Simulation summary

r2SCAN run on Y2RuPd3Si4 [P-4m2, No. 115] finished: mean atomic volume = 16.7 Å³ per atom
r2SCAN run on KTiS2 [R3m, No. 160] finished: CIE L* = 51, a* (CIELAB colour) = -2, b* coordinate in CIELAB colour space = -8, C* value in CIELAB color space = 8
r2SCAN+rVV10 run on (S8)3(AsI3) [R3m, No. 160] finished: As 4s orbital occupancy per atom = 1.9, arsenic 4s band centre (filled states only, valence band top at zero) = -10.39 eV, As 4p orbital occupancy per atom = 2.8, S 3p orbital occupancy per atom = 4.1, I 5p orbital occupancy per atom = 5.1, iodine 5p band centre (filled states only, valence band top at zero) = -1.63 eV
r2SCAN+rVV10 run on cesium tetrabromomercurate [Pnma, No. 62] finished: average Bader volume per Cs atom = 40.1 Å3, average Bader volume per Hg atom = 25.9 Å3, average Bader volume per Br atom = 41.9 Å3